DFT results

compound & case & functional & remark & equilibrium trap charge state with E_F at E_v of a-La2O3 [e] & most stable charge state when E_F lies at the CBM of a-La2O3 [e] \\
\hline
interstitial H near the interface of amorphous La2O3 on amorphous HfO2 & 3.8 Å into the amorphous HfO2 from interface 1, bonded to 1 O at charge +1, bonded to 2 Hf + 2 La at charge -1 & r2SCAN meta-GGA & one site in one model; shallow levels aren't counted; its depth differs with its charge & 1 & -1 \\
O-vacancy defect near the interface of an amorphous La2O3 film on amorphous SiO2 & site with 2 La and 1 Si neighbors in amorphous SiO2, 0.1 Å away from interface 2 & HSE06 hybrid DFT & one site in one model; shallow levels aren't counted; a nearby site is lower; a lower state of another sort isn't counted; includes a wider rearrangement of the stack & 2 & 0.00 \\